DFT results

compound & method & remark & result \\
\hline
P adatom on free-standing monolayer 2H-MoTe2 & rev-vdW-DF2 & - & preferred charge state when the Fermi level lies at the middle of the band gap 0.00 e \\
Se vacancy filled by NH in a freestanding 2H-WSe2 monolayer & r2SCAN+rVV10 & - & preferred charge state when the Fermi level lies at the middle of the band gap 0.00 e \\
P on Se's site in free-standing monolayer GeSe (puckered) & dielectric-dependent range-separated hybrid r2SCAN & - & preferred charge state when the Fermi level lies at the middle of the band gap -1 e; maximum stable defect charge q_max 1 e; most negative stable charge state -1 e \\
P adatom on free-standing monolayer 2H-WS2 & rev-vdW-DF2 & - & preferred charge state when the Fermi level lies at the middle of the band gap 0.00 e \\
single Cu adatom on a freestanding 1T-HfS2 monolayer & r2SCAN+rVV10 & - & preferred charge state when the Fermi level lies at the middle of the band gap 1 e \\
interstitial H inside the layer in free-standing monolayer 2H-MoS2 & hybrid DFT (HSE06) & - & preferred charge state when the Fermi level lies at the middle of the band gap 1 e; maximum stable defect charge q_max 1 e; most negative stable charge state 0.00 e \\
Cl substitutional at the S site of freestanding single-layer 1T-ZrS2 & r2SCAN+rVV10 & - & preferred charge state when the Fermi level lies at the middle of the band gap 1 e \\
Se-for-P substitution in suspended monolayer black phosphorus & hybrid DFT (HSE06) & a charge is only barely stable & preferred charge state when the Fermi level lies at the middle of the band gap 0.00 e; maximum stable defect charge q_max 1 e; most negative stable charge state -1 e \\
V_N–O_B pair in isolated 1L h-BN & hybrid DFT (HSE06) & a charge is only barely stable & preferred charge state when the Fermi level lies at the middle of the band gap 0.00 e; maximum stable defect charge q_max 1 e; most negative stable charge state -1 e \\
single OH-for-Se substitution in freestanding 1L InSe & rev-vdW-DF2 & - & preferred charge state when the Fermi level lies at the middle of the band gap 1 e \\
In_Si in free-standing monolayer MoSi2N4 & r2SCAN+rVV10 & - & preferred charge state when the Fermi level lies at the middle of the band gap -1 e \\
adatom of Al on free-standing pentagonal monolayer PdSe2 & hybrid DFT (HSE06) & - & preferred charge state when the Fermi level lies at the middle of the band gap 0.00 e; maximum stable defect charge q_max 1 e; most negative stable charge state -1 e \\
Se substitutional at the Sn site of freestanding single-layer 1T-SnSe2 & hybrid DFT (HSE06) & a charge is only barely stable & preferred charge state when the Fermi level lies at the middle of the band gap 0.00 e; maximum stable defect charge q_max 2 e; most negative stable charge state 0.00 e \\
in-layer H interstitial defect in free-standing ML 1T-PtSe2 & r2SCAN+rVV10 & - & preferred charge state when the Fermi level lies at the middle of the band gap 0.00 e \\
OH on Se's site in free-standing monolayer 1T-HfSe2 & rev-vdW-DF2 & - & preferred charge state when the Fermi level lies at the middle of the band gap 1 e \\
Ti_Mo with an adjacent Se vacancy in freestanding single-layer 2H-MoSe2 & r2SCAN+rVV10 & - & preferred charge state when the Fermi level lies at the middle of the band gap -1 e \\
Nb at the W site of a free-standing 2H-phase Janus WSSe monolayer & hybrid DFT (HSE06) & - & preferred charge state when the Fermi level lies at the middle of the band gap -1 e; maximum stable defect charge q_max 0.00 e; most negative stable charge state -1 e \\
single O adatom on a freestanding 1T-ZrSe2 monolayer & rev-vdW-DF2 & a lower state was found & preferred charge state when the Fermi level lies at the middle of the band gap -1 e \\
Ge on Ga's site in free-standing monolayer GaS & r2SCAN+rVV10 & - & preferred charge state when the Fermi level lies at the middle of the band gap 1 e \\
F adatom defect in free-standing monolayer SnO & dielectric-dependent range-separated hybrid r2SCAN & - & preferred charge state when the Fermi level lies at the middle of the band gap -1 e; maximum stable defect charge q_max 1 e; most negative stable charge state -1 e \\
single Sn adatom on a freestanding 1T-SnS2 monolayer & r2SCAN+rVV10 & - & preferred charge state when the Fermi level lies at the middle of the band gap 1 e \\
Ni adatom defect in free-standing monolayer GaSe & r2SCAN+rVV10 & - & preferred charge state when the Fermi level lies at the middle of the band gap 0.00 e \\
N on Se's site in free-standing monolayer SnSe (puckered) & r2SCAN+rVV10 & - & preferred charge state when the Fermi level lies at the middle of the band gap -1 e \\